Simulation summary

compound	space group	system	method	remark	result
ScZrRuFe	F-43m	(110) surface, 11.1 Å film	HSE03	-	D(E) averaged from about 0.2 eV below to about 0.2 eV above EF 0.483 states/eV per atom; spin polarisation of the electronic states near the Fermi level -27.03 %; maximum spin magnetic moment on a single atom 2.819 μB
B2 ScZn	Pm-3m	(110) surface, 9.3 Å film	HSE06	-	D(E) averaged from about 0.2 eV below to about 0.2 eV above EF 0.987 states/eV per atom
Fe3Ge2	R-3m	(10-11) surface plane, film thickness 16.7 Å	vdW-DF-cx	-	D(E) averaged from about 0.2 eV below to about 0.2 eV above EF 0.668 states/eV per atom; spin polarisation of the electronic states near the Fermi level -26.73 %; maximum spin magnetic moment on a single atom 2.236 μB
HfCoAl	P-62m	-	BLYP	-	D(E) averaged from about 0.2 eV below to about 0.2 eV above EF 0.711 states/eV per atom
Zr4SnC2Se	P-6m2	(11-20) surface, 8.5 Å film	HSE06	-	D(E) averaged from about 0.2 eV below to about 0.2 eV above EF 0.377 states/eV per atom
Sc4Pt3Ga	R-3m	(11-20) surface plane, film thickness 9.3 Å	r2SCAN	-	D(E) averaged from about 0.2 eV below to about 0.2 eV above EF 0.647 states/eV per atom
Y3RuAl3Sn2	P-62m	(10-10) surface plane, film thickness 12.4 Å	r2SCAN	-	D(E) averaged from about 0.2 eV below to about 0.2 eV above EF 0.422 states/eV per atom
BaPdIn	P-62m	-	HSE06	-	D(E) averaged from about 0.2 eV below to about 0.2 eV above EF 0.531 states/eV per atom
CaLa5	P4/mmm	(110) surface plane, film thickness 7.7 Å	r2SCAN	doubtful	D(E) averaged from about 0.2 eV below to about 0.2 eV above EF 1.396 states/eV per atom
HfAgCuIn	F-43m	-	r²SCAN+SOC	-	D(E) averaged from about 0.2 eV below to about 0.2 eV above EF 0.329 states/eV per atom; mean Fermi velocity ⟨vF⟩ 7.380 10⁵ m/s
Ti2CoGa3	P63/mmc	(10-10) surface, 4.3 Å film	r²SCAN+rVV10	-	D(E) averaged from about 0.2 eV below to about 0.2 eV above EF 0.795 states/eV per atom; spin polarisation of the electronic states near the Fermi level -5.66 %; maximum spin magnetic moment on a single atom 1.121 μB
Pt3Ga	-	(101) slab, ca. 9 Å thick, outermost platinum exchanged for cobalt	EV93	-	D(E) averaged from about 0.2 eV below to about 0.2 eV above EF 0.723 states/eV per atom; spin polarisation of the electronic states near the Fermi level -47.17 %; maximum spin magnetic moment on a single atom 1.918 μB
RhIn4	P4/mmm	(001) surface, 6.0 Å film	HSE06	-	D(E) averaged from about 0.2 eV below to about 0.2 eV above EF 0.765 states/eV per atom
ZrTiMoPd	F-43m	(110) surface, 4.5 Å film	mBEEF	-	D(E) averaged from about 0.2 eV below to about 0.2 eV above EF 0.748 states/eV per atom
MgHf2Ni2	P4/mbm	(100) surface plane, film thickness 10.8 Å	HSE06	-	D(E) averaged from about 0.2 eV below to about 0.2 eV above EF 0.546 states/eV per atom
La3Co2Si2N3	I4/mmm	(100) surface plane, film thickness 3.8 Å	PBEsol	doubtful	D(E) averaged from about 0.2 eV below to about 0.2 eV above EF 0.529 states/eV per atom
Ca2Zn3In	Cm	(010) surface plane, film thickness 9.1 Å	r²SCAN+D3(BJ)-ATM	-	D(E) averaged from about 0.2 eV below to about 0.2 eV above EF 0.591 states/eV per atom
Au3Sn2	Fdd2	(010) surface plane, film thickness 3.5 Å	LDA	-	D(E) averaged from about 0.2 eV below to about 0.2 eV above EF 0.522 states/eV per atom
SrFe2NAs	Cmcm	(100) surface, 5.8 Å film	r2SCAN	-	D(E) averaged from about 0.2 eV below to about 0.2 eV above EF 0.493 states/eV per atom; spin polarisation of the electronic states near the Fermi level -20.28 %; maximum spin magnetic moment on a single atom 2.763 μB
TiGaAl	I41/amd	(001) surface, 12.0 Å film	LDA	-	D(E) averaged from about 0.2 eV below to about 0.2 eV above EF 0.471 states/eV per atom
Fe3PtNi2	Cmmm	-	PBEsol	-	D(E) averaged from about 0.2 eV below to about 0.2 eV above EF 0.625 states/eV per atom; spin polarisation of the electronic states near the Fermi level -39.29 %; maximum spin magnetic moment on a single atom 2.696 μB
TaRu5Si4	P4/mmm	-	HISS	doubtful	D(E) averaged from about 0.2 eV below to about 0.2 eV above EF 0.293 states/eV per atom
SrIn8	I4/mmm	(100) surface, 4.9 Å film	HSE06	doubtful	D(E) averaged from about 0.2 eV below to about 0.2 eV above EF 0.739 states/eV per atom
Ca2Pd2Au3	C2/m	(001) surface, 6.4 Å film	r²SCAN+SOC	-	D(E) averaged from about 0.2 eV below to about 0.2 eV above EF 0.414 states/eV per atom
Au2PdSn	I-4m2	(100) surface plane, film thickness 6.1 Å	HSE06	doubtful	D(E) averaged from about 0.2 eV below to about 0.2 eV above EF 0.320 states/eV per atom
Zr2RuZn	P4/mmm	(110) surface, 9.2 Å film	TASK	-	D(E) averaged from about 0.2 eV below to about 0.2 eV above EF 0.496 states/eV per atom
TiNbSi	P-62m	(10-10) surface, 11.7 Å film	HSE06	-	D(E) averaged from about 0.2 eV below to about 0.2 eV above EF 0.555 states/eV per atom
In3BiTe4	I4/mmm	(100) surface, 12.5 Å film	HSE06	doubtful	D(E) averaged from about 0.2 eV below to about 0.2 eV above EF 0.386 states/eV per atom
YNi4GaAl2	R-3m	(11-20) surface plane, film thickness 6.0 Å	HSE06	-	D(E) averaged from about 0.2 eV below to about 0.2 eV above EF 0.441 states/eV per atom
HfGe	Fm-3m	-	OFR2	-	D(E) averaged from about 0.2 eV below to about 0.2 eV above EF 0.238 states/eV per atom; mean Fermi velocity ⟨vF⟩ 5.306 10⁵ m/s
Ag2In3	P4/mbm	-	vdW-DF-cx	doubtful	D(E) averaged from about 0.2 eV below to about 0.2 eV above EF 0.369 states/eV per atom
BaCa3Pd	P63/mmc	(10-10) surface plane, film thickness 21.1 Å	PBEsol	doubtful	D(E) averaged from about 0.2 eV below to about 0.2 eV above EF 0.982 states/eV per atom